Simulation summary

compound  symmetry  system  method  remark  ¹¹⁵In nuclear quadrupole coupling constant [MHz]
bixbyite In2O3  Ia-3  Au_In, charge +1, spin 1/2, on the In site with 6 O at a mean 2.18 Å, about Ci symmetry, nucleus: In with 6 O at 2.12 to 2.27 Å, 3.38 Å from the atom with the most spin, mean of 2 alike  PBEsol on HSE06 geometries  this charge is never the stable one; the sign means little, as η is near 1  82.0